Computed values

compound	symmetry	system	method	remark	result
Ni4Rh	I4/mmm	+1% biaxial strain parallel to (001)	PBEsol+DMFT	-	largest lasting magnetic moment of any d shell in the paramagnetic regime 0.339 μB; highest instantaneous on-site magnetic moment of the d electrons 1.266 μB; mass enhancement m*/m 2.063
Ag6HfMg3Ti2	Cmmm	under uniaxial strain of -1% in the [100] direction	r²SCAN	-	average volume per atom 17.9 Å³ per atom
CrCu9Sc2	P4/mmm	-	PET-OMat-S (machine-learned potential)	-	isotropic shear modulus μ (Hill approximation) 26.19 GPa; E_Hill 72.30 GPa; C11 121.8 GPa; C12 86.08 GPa; C13 92.84 GPa; C33 117.5 GPa
Al2O5Zr	Cmcm	-	HISS	-	theoretical energy band gap 7.40 eV
MoNi7	Fm-3m	-1.5% biaxial strain parallel to (001)	GGA-PBEsol	doubtful: the average over energy may be far from the value at the Fermi level itself, and can even change the other way	density of states within about 0.2 eV of the Fermi energy 1.286 states/eV per atom
C4Ca3MgN8	R-3m	-	PET-MAD-S 1.6 (machine-learned potential)	-	bulk modulus B 71 GPa
Pd2PTe3	P-3m1	-	MACE-MPA-0 (machine-learned potential)	-	average volume per atom 24.3 Å³ per atom
Ag7Ga	Pmmm	-	PET-OMAD-S (machine-learned potential)	-	bulk modulus B 109 GPa
IrV8	I4/mmm	-	LDA	-	density of states within about 0.2 eV of the Fermi energy 1.112 states/eV per atom
C5H6N2O5	P-1	+1.2% biaxial strain parallel to (001)	r²SCAN+rVV10	-	theoretical Eg^dir 2.886 eV
WMo2VSe8	P3m1	-	rVV10	-	formation enthalpy -0.57 eV/atom
SrCO3	R32	-	HSE	-	theoretical energy band gap 6.38 eV